Computed values

1. calcium hexafluoroplatinate(IV) (R$\bar{3}$): DFT (r2SCAN) E$_{form}$ -2.59 eV/atom
2. KH$_4$IF$_4$ (Amm2): DFT (r2SCAN) E$_{form}$ -1.65 eV/atom
3. hafnium vanadium germanide (HfVGe) (P4/nmm): DFT (r2SCAN) E$_{form}$ -0.69 eV/atom
4. scheelite-type zirconium orthogermanate: r²SCAN+rVV10 E$_{form}$ -2.88 eV/atom
5. K3LuCl6 (R-3c): DFT-PBE E$_{form}$ -2.16 eV/atom
6. intermetallic Zr$_3$Rh$_2$IrSn$_3$ (P$\bar{6}$2m): DFT (r2SCAN) E$_{form}$ -0.81 eV/atom
7. TlCuPSe$_3$ (P2$_1$/c): DFT (r2SCAN) E$_{form}$ -0.32 eV/atom
8. cesium lithium iron fluoride (Cs$_2$LiFeF$_6$) (Pnnm): r²SCAN+U E$_{form}$ -2.96 eV/atom
9. W2ON2 (R3m): r²SCAN+rVV10 E$_{form}$ -0.83 eV/atom
10. niobium(IV) telluride (P2/m): r²SCAN+rVV10 E$_{form}$ -0.52 eV/atom
11. Cd2B2O5 (Pc): DFT (r2SCAN) E$_{form}$ -2.05 eV/atom
12. shandite Co$_3$In$_2$S$_2$: DFT-PBE E$_{form}$ -0.32 eV/atom